Computed values

formula	symmetry	case	functional	remark	result
free-standing rock-salt (Fm-3m) ZnO(110) slab with 16 cation layers	-	bare	one-shot HSE06 on r2SCAN+rVV10 orbitals and geometries	not checked against measurements; the k-mesh can miss a band edge	mean ionization potential (IP) of the top and bottom surfaces 6.29 eV; E_vac − E_CBM averaged over both faces 4.41 eV; theoretical electronic band gap (counting any surface states) 1.87 eV
model 2 of the amorphous SiO2/amorphous InGaZnO4 heterostructure	-	model's only O atom bonded to four In in the amorphous InGaZnO4 in a stack	PBEsol on HSE06 geometries	atoms' shifts narrowly missed their lab check; one small model of the interface	initial-state XPS shift of the O 1s line relative to its mean position within the amorphous InGaZnO4 0.18 eV
diamond cubic Si	Fd-3m, no. 227	(Ga_Si–V_Si) defect complex, net spin 0 μB at charge +1 and 1 μB at charge 0	HISS	such values missed their lab check	E_em^vert (e⁻ capture, initial q = +1) 0.97 eV; vertical photoionisation energy for electron release from charge state 0 1.23 eV; vertical PL energy, valence band hole captured by the defect at q = 0 0.19 eV; vertical optical transition energy for hole ionization at q = +1 0.45 eV
single water molecule introduced into a-InGaZnO4 (remaining whole or reacting to form two -OH groups)	-	at a site beside a void where it rests at charge 0 as two hydroxyls, with O bonded to Ga at 1.87 Å, In at 2.23 Å, and O bonded to Zn at 1.99 Å, In at 2.12 Å	HISS	a learned potential made the glass; not checked against measurements, and a related check on crystals missed; one site in one model	energy of two hydroxyls relative to the intact molecule -0.21 eV
a-TiO2 (4.1 OH/nm²)	-	reaction pyridine → C5H5N(H)* (in which the surface's O-H bond parts, with what it took from the surface in brackets), 1.46 nm² cell, gas at 10 Pa	transition-state theory on r2SCAN+rVV10	this method missed its lab check on sticking probabilities; no saddle was found; one patch of a glass that a learned potential made	log10(r_fwd / s⁻¹) per site at 250 °C, reverse reaction neglected 4.4
Mo(110), with half a layer of O in threefold hollows (2×1)	-	Hf atom (in C11H13Hf; bonded to 11 C, and to 2 O of the surface) of reacted HfCp2Me2 (split into C11H13Hf (on O) and CH3 (on Mo)), coverage 0.89 per nm²	r2SCAN ΔSCF on r2SCAN+rVV10 geometries	not checked against measurements; other products may be lower; less sure for a transition metal in a compound	core-level Hf 4f7/2 binding-energy shift (relative to Hf bonded to 12 C in gaseous HfCp2Me2, after adding the adsorbate-free surface's work function) 0.26 eV; initial-state part of the Hf 4f7/2 shift (relative to Hf bonded to 12 C in gaseous HfCp2Me2, after adding the adsorbate-free surface's work function) 2.08 eV; final-state (screening) part of the Hf 4f7/2 shift (relative to Hf bonded to 12 C in gaseous HfCp2Me2, after adding the adsorbate-free surface's work function) -1.82 eV
three-step thermal ALD of Ni2Si on nickel-terminated δ-phase Ni2Si(100) (lattice constants b < a < c) with Ni(CH2CHCH2)2, SiHCl3 and H2 pulsed in that order	-	doses: 10 Pa for 2 s then 100 Pa for 10 s then 100 Pa for 10 s, with 5 s purges	a mean-field microkinetic model on optB88-vdW//rev-vdW-DF2 (worse than guessing on published processes)	this model missed its lab check; growth from the precursor alone may be false; the precursor already loosens a ligand as it lands; the model has no sink for the precursor's carbon, so any that stays limits growth; a dose's limit may be the assumed depth at some temperatures; near this end, growth that counts as self-limited may still rise with the dose	lowest deposition temperature within the ALD window, scanned from 50 to 400 °C 200 °C
a-HfO2 (6.7 OH/nm²)	-	bis(ethylcyclopentadienyl)ruthenium adsorbed on a full inhibitor layer of butanethiol (bound by BuSH + OH* → C4H9S* + H2O; 3.3 per nm²), 1.19 nm² cell	transition-state theory on HSE06-D3(BJ)//r2SCAN+rVV10	not checked against measurements; one patch of a glass that a learned potential made; with estimated vibrations	molecular desorption activation energy from the local Arrhenius slope at 250 °C 0.72 eV; log10 of the molecular desorption rate constant in s⁻¹ at 150 °C 9.7; log10 of the molecular desorption rate constant in s⁻¹ at 250 °C 11.3; log10 of the molecular desorption rate constant in s⁻¹ at 350 °C 12.4
single K atom on freestanding GaSe monolayer with one Se vacancy in the top Se layer	-	at the transition state for passing through	r2SCAN+rVV10	-	atom height above the monolayer mid-plane -2.61 Å; atoms-in-molecules (AIM) charge on K 0.78 e; Hirshfeld magnetic moment of K 0.03 μB; net magnetic moment (spin) 1 μB; shortest K–Se distance d_min 2.85 Å; distortion energy of the sheet 4.54 eV
amorphous Al2O3 with 7.2 OH per nm²	-	reaction C3H7Cl2Si* + H2 → C3H8Cl2Si + H* at a full inhibitor layer of trichloro(propyl)silane (bound by Si(nPr)Cl3 + H* → SiC3H7Cl2* + HCl; 2.7 per nm²), 1.11 nm² cell, gas at 10 Pa	transition-state theory on r2SCAN+rVV10	this method missed its lab check on layers' densities and losses; one patch of a glass that a learned potential made; other bonds change too; the slab has a lower form	Arrhenius desorption energy E_des of the gaseous product, T = 250 °C 0.74 eV; log10(ν_des / s⁻¹) of the gaseous product at 250 °C 18.4; log10 k in s⁻¹ for the product desorption step at 250 °C 11.2
a free-standing (001) film of 2 cation layers cut from tetragonal (P42/nmc) ZrO2	-	indexed on a 3.6 × 3.6 × 5.2 Å cell, with 2 × (O replaced by 2 F) on each face per 26 Å² cell	r2SCAN+rVV10	not checked against measurements; the film left that phase as it relaxed, and what it became depends on the search	excess energy normalised to surface area, averaged over both sides, taking the crystal and free HF and H2O at 0 K as zero -1.356 J m⁻²; formation energy relative to bulk monoclinic P21/c and gas-phase HF and H2O at 0 K -1032.8 meV per cation; reaction energy relative to the bare film per O replaced by 2 F, consuming HF and releasing H2O (negative if favorable) -2.325 eV; absolute vacuum-level difference between the two surfaces 0.00 eV
SiHCl3* → SiHCl2* + Cl* on the Si/Ti-terminated C54-TiSi2(131) surface (lattice parameters a < b < c)	-	-	RPBE//rev-vdW-DF2	not checked against measurements	reaction energy for separately adsorbed reactants and products -1.89 eV
reaction [Ir(OH)3(H2O)3]⁺(aq) ⇌ [Ir(OH)4(H2O)2](aq) + H⁺(aq)	-	-	PBE0-D3(BJ)/SMD//B3LYP-D4 with 12 explicit outer waters	the same calculation in ωB97M-V/SMD missed its lab check; the method's mean absolute error on like measurements is 2.2 log units	acidity constant pK_a at 25 °C 2.8
WO2 on W(110)	-	-	rev-vdW-DF2	this method missed its lab check	adsorption energy, with more negative values meaning stronger binding -6.42 eV; ΔE_f (vs. W(s), H2O(g), H2(g)) -2.10 eV
gas-phase dissociative ionization e⁻ + HfEt(NMe2)2 → HfEt(NMe2) + NMe2⁺ + 2 e⁻	-	-	B2GP-PLYP-D3(BJ)//ωB97X-D3(BJ)	not checked against measurements; the spin-orbit correction may lower a closed shell slightly too much; a ground state's spin is unsure; the ion is taken intact, though it has a lower isomer	thermochemical onset at 0 K 12.69 eV
4H-polytype SiC, (000-1) surface with bilayer steps, remaining dangling bonds terminated by H	-	reaction SiHCl3(g) → SiCl3* + H* (dissociative adsorption; SiCl3 goes to the C atom and H to the Si atom) at an atom of a step's edge and the lower terrace's nearest (bare Si and bare C), 2.62 nm² cell	rev-vdW-DF2//r2SCAN+rVV10	not checked against measurements	binding energy before reaction (negative if bound) -0.56 eV; energy of the product relative to the separated reactants -2.02 eV; E_rxn at the most stable site found (product vs. separated reactants) -3.49 eV